Calculated properties

formula	system	functional	remark	result
amorphous Hf2Si2O5N2	reaction Si-O + HBr → Si-Br + H-O of one molecule with one Si-O bond, at one 1.6 Å bond picked for a low transition state and for a low product, with the attacked Si bonded to 3 O and 1 N, and the leaving O to 1 Si and 1 Hf at an angle of 137° to the bond, at the transition state	r2SCAN+rVV10	a learned potential made the glass; the highest of 2 saddles; the attacked bond doesn't fully break	Bader charge on the attacked Si atom 3.13 e; QTAIM charge of the leaving O atom -1.48 e; partial charge (Bader) on the molecule's Br -0.64 e; net atomic charge of the transferred H from Bader analysis 0.63 e
fluorinated silicate glass (SiOF) containing 7 at.% F (Si₃₆F₈O₆₈ cell)	reaction Si-O + HBr → Si-Br + H-O of one molecule with one Si-O bond, at one 1.62 Å bond picked for a low transition state, with the attacked Si bonded to 1 F and 3 O, and the leaving O to 2 Si at an angle of 133° to the bond, before the molecule comes	r2SCAN+rVV10	the glass is a bond-switching model	Bader charge on the attacked Si atom 3.27 e; QTAIM charge of the leaving O atom -1.62 e